Simulation summary

formula, case, functional, remark, result
"InGaZnO4 (amorphous, low density, 5.53 g/cm³)", "O atom (of a hydroxyl; neighbours In at 2.13 Å (which has 5 O), In at 2.16 Å (6 O); H at 0.982 Å; 0.98 Å from the defect) at interstitial H (charge -1; as a hydroxyl; nearest metals Zn at 2.3 Å, In at 2.5 Å, In at 2.6 Å, In at 3.0 Å and Ga at 3.5 Å)", LAK on r2SCAN geometries, "such values missed their lab check; a learned potential made the glass; metals trap two of the electrons, and in HSE06 such forms are almost never as stable as charge +1; includes a lasting rearrangement of the glass", oxygen-17 quadrupolar coupling C_Q -5.79 MHz; quadrupole asymmetry parameter η 0.67
non-crystalline In–Ga–Zn oxide with [In]:[Ga]:[Zn] = 2:1:1, "O atom (bonded to 3 In and 1 Ga; 2.68 Å from the defect) at an O vacancy holding one H (charge +1; as H on metal; the missing O was bonded to 1 In and 2 Ga; nearest metals Ga at 1.8 Å, In at 2.0 Å, Ga at 2.7 Å, Zn at 3.2 Å and In at 3.3 Å)", HSE06 on r2SCAN geometries, "such values missed their lab check; a learned potential made the glass; the sign means little, as η is near 1", oxygen-17 quadrupolar coupling C_Q -3.45 MHz